First-principles data

crystal & case & theory & remark & nuclear quadrupole coupling constant C_Q of ¹⁷O [MHz] & EFG asymmetry parameter η \\
\hline
amorphous InGaZnO₄ cooled from the melt at 270 K/ps & O atom (bonded to 3 In; 2.74 Å from the defect) at an O vacancy holding two H (charge 0; as two H on metals; the missing O was bonded to 2 In, 1 Ga and 1 Zn; nearest metals Ga at 1.8 Å, In at 2.2 Å, In at 2.3 Å, Zn at 2.3 Å and In at 3.6 Å) & DFT-r2SCAN & such values missed their lab check; a learned potential made the glass & -3.89 & 0.88 \\